1. HfGeSn₂O₈ in Immm, #71: PBE mean electron mass 0.25 m_e
2. Sn₂GeSeTe₂ in P3m1, #156: r2SCAN mean electron mass 0.27 m_e
3. lead(II) bromide in Pnma, #62, nanosheet, 3 monolayers: LDA mean electron mass 0.30 m_e
4. Rb₂N₂O₃SeS₂ in Pm, #6: PBEsol mean electron mass 1.19 m_e
5. BiSb₃Se₄Te₂ in Pm, #6: PBE+D3(BJ) (remark: doubtful: the gap is so narrow that the bands may be inverted) mean electron mass 0.12 m_e
6. Si₃GeN₄O₂ in P1, #1: r2SCAN mean electron mass 0.49 m_e
7. Na8Tl2Cl3F5Br2 in Pm: BLYP mean electron mass 1.19 m_e
8. Na₃AgGe₂S₆ in P1, #1: PBEsol mean electron mass 0.32 m_e
9. InAlGa2P4 in Cm: PBEsol mean electron mass 0.22 m_e
10. TaSbNbVO₁₀ in Pm, #6: PBE (remark: doubtful) mean electron mass 1.43 m_e
11. W₂SSe₃ in P2₁/m, #11: PBE+D3(BJ) (remark: doubtful) mean electron mass 0.47 m_e
12. cubic spinel germanium(IV) nitride: BLYP mean electron mass 0.33 m_e